Simulation summary

Crystal; System; Method; Remark; Log10 of the rate constant of crossing the barrier in s⁻¹ (from the adsorbed state, 300 °C); Log10 of the rate constant of crossing the barrier in s⁻¹ (from the adsorbed state, 400 °C)
α-cristobalite SiO₂(101) surface with 4.9 single silanol groups/nm²; reaction OH* + NH3 → NH2* + H2O (surface group's replacement), 1.63 nm² cell; transition-state theory on RPBE//r2SCAN+rVV10; "not checked against measurements; a higher saddle may lie on the way"; -6.9; -4.3